Computed values

hexagonal Zr (P6₃/mmc), vacancy-mediated migration of W, on Zr's site, paired with a vacancy of Zr; r²SCAN; local magnetic moment on W in the most stable configuration 0.0 μB; relaxation volume in the lowest-energy state -20.3 Å^3; d_min(W-Zr) in the lowest-energy configuration 2.97 Å